compound, functional, remark, result
BeTe(001) contacted by Yb3Si5, r²SCAN with HSE06 band edges, this method failed a lab check: a barrier's change between two contacts on one III–V crystal; this method failed a lab check: a barrier's change between two nitrides or other such compounds on Si or Ge, electron barrier 1.43 eV; hole barrier 0.98 eV
"a-Al2O3 with a crystalline NbC metal gate, with 7 O/nm² at the interface", DFT (r2SCAN), a learned potential made the glass; this method failed its lab check, effective work function 4.539 eV
Tc(0001) contact to MgCl2(0001), r²SCAN+rVV10 with HSE06 band edges, this method failed a lab check: a barrier's change between two metals on one substrate, electron barrier 1.76 eV; hole barrier 5.25 eV
ScAlN2(100) [wurtzite (11-20)] grown on 4H SiC(10-10), r²SCAN+rVV10 with HSE06 band edges, -, valence offset (film less substrate) -0.89 eV; conduction offset (film less substrate) 0.18 eV
LaAsTe(001) covered by Bi2Al4O9(001), r²SCAN+rVV10, -, work of separation 1.06 J/m²; shortest distance across 2.30 Å; interface dipole -0.71 eV
PtS(112) covered by NbIr3(111), r²SCAN+rVV10, this method failed a lab check: work of separation, work of separation 2.91 J/m²
CaAgAs(10-10) covered by AcH2(111), r²SCAN+rVV10, -, shortest distance across 2.53 Å; interface dipole -1.69 eV
polar orthorhombic ZrO2(100) grown on Ge2Sb2Te5(0001), r²SCAN+rVV10 with HSE06 band edges, -, valence offset (film less substrate) -3.12 eV; conduction offset (film less substrate) 2.04 eV